Relaxed structures from a DFT study of Ca on Hf's site next to Si on Hf's site in HfO2 (P21/c)

They can include metastable forms, forms that only their symmetry keeps from distorting, and reference structures, such as a clean host or a free molecule. Many lattices were held, and may come from another functional. Learned potentials proposed many of the starting structures, and made any amorphous part.

A supercell with the defect (1 Ca, 46 Hf, 96 O and 1 Si atoms, charge -1, net moment 1 μB), relaxed in HSE06:
144
Lattice="-4.2489 10.3633 -5.2169 4.2489 10.3633 5.2169 11.0918 -5.1816 -5.2374" pbc="T T T"
Ca 7.814 5.293 -8.964
O 6.104 6.55 -7.875
O 6.565 3.742 -7.696
O 6.698 9.033 -7.739
O 8.463 0.862 -7.046
O 3.335 6.027 -7.013
O 8.59 6.037 -6.978
O 8.494 11.248 -7.049
Hf 5.1 4.977 -6.771
Hf 5.111 10.129 -6.778
Hf 7.335 7.493 -6.353
Hf 7.291 2.367 -6.315
Hf 2.197 7.612 -6.296
O 3.951 8.613 -6.064
O 9.004 -1.701 -6.025
O 3.909 3.458 -6.013
O 9.017 3.462 -6.043
O 9.033 8.643 -6.038
O -1.12 8.525 -5.817
O 10.792 -3.874 -5.429
O 10.859 1.257 -5.402
O 5.741 11.617 -5.356
O 5.735 1.254 -5.339
O 5.754 6.422 -5.315
O 10.896 6.422 -5.325
O 0.469 6.567 -5.277
O 0.615 11.642 -5.343
O 10.913 11.578 -5.346
O 1.276 9.181 -5.2
O 6.222 3.921 -5.099
O 6.229 9.102 -5.125
O -2.138 12.19 -4.462
O 8.05 1.713 -4.425
O 2.924 6.911 -4.444
O 8.055 6.892 -4.429
O 2.934 12.09 -4.443
O 8.059 12.058 -4.444
Si -0.623 7.6 -4.318
Hf 4.668 7.994 -4.16
Hf 9.757 7.98 -4.152
Hf -0.469 13.173 -4.156
Hf 4.65 13.165 -4.152
Hf 9.812 -2.429 -4.134
Hf 4.649 2.82 -4.137
Hf 9.751 2.807 -4.148
Hf 9.761 13.173 -4.148
Hf 6.888 0.204 -3.697
Hf 11.998 0.213 -3.725
Hf 1.741 5.446 -3.698
Hf 6.868 5.401 -3.704
Hf 12.004 5.407 -3.685
Hf 11.965 10.535 -3.696
Hf 1.747 10.572 -3.742
Hf 6.875 10.57 -3.717
Hf 6.874 15.762 -3.68
O 8.612 -0.883 -3.43
O 3.469 4.345 -3.432
O 8.584 4.307 -3.418
O -0.924 9.036 -3.398
O 3.508 9.508 -3.436
O 8.586 9.47 -3.409
O 3.47 14.672 -3.412
O 8.569 14.667 -3.425
O 0.145 6.716 -2.896
O 10.434 1.332 -2.762
O 10.407 11.642 -2.757
O 5.325 11.696 -2.75
O 5.31 1.32 -2.721
O 5.3 6.528 -2.728
O 10.416 6.515 -2.728
O 0.196 11.711 -2.725
O 5.29 16.883 -2.697
O 5.793 -1.342 -2.541
O 10.886 3.848 -2.498
O 0.656 3.901 -2.506
O 5.772 3.852 -2.505
O 5.798 9.029 -2.508
O 10.903 9.017 -2.509
O 0.686 14.227 -2.485
O 5.77 14.203 -2.505
O 0.875 9.21 -2.321
O 2.498 0.805 -1.758
O 7.633 0.864 -1.823
O 2.444 6.06 -1.822
O 7.615 6.065 -1.819
O 12.727 6.059 -1.823
O 7.62 11.24 -1.823
O 2.551 11.286 -1.837
O 2.494 16.421 -1.821
Hf 4.225 10.167 -1.552
Hf 4.198 15.339 -1.554
Hf 4.246 -0.261 -1.468
Hf -0.928 4.943 -1.516
Hf 4.214 4.977 -1.545
Hf 9.332 4.967 -1.532
Hf -0.848 10.15 -1.458
Hf 9.334 10.149 -1.537
Hf -0.893 15.319 -1.528
Hf 1.344 2.367 -1.057
Hf 6.44 2.368 -1.1
Hf 11.555 2.375 -1.101
Hf 1.326 7.571 -1.084
Hf 6.436 7.562 -1.089
Hf 11.557 7.553 -1.078
Hf 1.343 12.735 -1.095
Hf 6.457 12.746 -1.098
Hf 1.302 17.931 -1.094
O 3.061 3.491 -0.855
O 8.153 3.466 -0.817
O 13.218 3.496 -0.805
O 3.05 8.66 -0.805
O 8.138 8.667 -0.781
O 3.044 13.844 -0.798
O 9.979 6.438 -0.111
O 4.859 6.455 -0.124
O 4.893 11.652 -0.138
O 0.188 19.347 0.016
O 0.238 3.937 0.11
O 5.366 3.947 0.09
O 10.453 3.927 0.11
O 5.356 9.126 0.107
O 10.459 9.106 0.094
O 0.242 14.259 0.126
O 5.348 14.371 0.089
O 0.224 9.098 0.16
O 2.066 6.922 0.788
O 7.18 6.889 0.787
O 12.29 6.903 0.798
O 2.101 12.077 0.799
O 7.19 12.08 0.812
O 2.132 17.22 0.82
Hf 3.79 8.004 1.074
Hf 8.898 7.984 1.079
Hf 3.807 13.18 1.073
Hf 5.993 5.398 1.516
Hf 6.026 10.576 1.542
O 2.646 4.361 1.79
O 2.622 9.495 1.821
O 2.602 14.659 1.814
O 7.698 9.424 1.89
O 4.441 6.536 2.49
O 4.48 11.708 2.466
O 4.946 9.031 2.708
Hf 3.368 10.15 3.715
